DFT results

Calculations on Sn3Y2Si (C222_1) with HISS (remark: doubtful: the cell and its end members may not have kept one structure) yield an energy of mixing from YSi2 and YSn2 in the I41/amd structure of 63.83 meV/atom.